Mo(CH₂CHCH₂) + O → Mo(CH₂CCH₂) + OH reaction with all species adsorbed on Mo(111)
functional: RPBE//rev-vdW-DF2
activation barrier from the separately adsorbed reactants: 1.16 eV

the reaction CH3C(CH)O* + O* → CH3C(C)O* + OH* on Ru(10-15)
functional: optB88-vdW//rev-vdW-DF2
remark: the same calculation in rev-vdW-DF2 missed its lab check
activation barrier from the separately adsorbed reactants: 1.31 eV

reaction acac* + HI* → Hacac* + I* on Ir(111), Hacac: acetylacetone (enol), acac: acetylacetonate
functional: optB88-vdW//rev-vdW-DF2
remark: the same calculation in rev-vdW-DF2 missed its lab check; the path may rise further; only an estimate, as no saddle converged
activation barrier from the separately adsorbed reactants: 0.61 eV

the reaction NH2* + O* → NH* + OH* on Rh(211)
functional: rev-vdW-DF2
remark: this method missed its lab check
activation barrier from the separately adsorbed reactants: 1.10 eV

reaction Al(CH3CH(CH2)CH3)2* + TiCpCl3* → Al(CH3CH(CH2)CH3)2Cl* + TiCpCl2* on Al-terminated γ-TiAl(110)
functional: rev-vdW-DF2
remark: this method missed its lab check; only an estimate, as no saddle converged
activation barrier from the separately adsorbed reactants: 0.51 eV